Calculated properties

free-standing (010) slab of antipolar orthorhombic (Pbca) HfO2 with 6 cation layers, orientation given for a 10.0 × 5.2 × 5.0 Å bulk cell, each surface carrying 5 adsorbed H2O per 50 Å² | PBEsol on r2SCAN+rVV10 geometries (remark: the same calculation in r2SCAN+rVV10 missed its lab check; the bare film is only metastable) | adsorption energy per H2O relative to the bare film (negative if favorable): -1.340 eV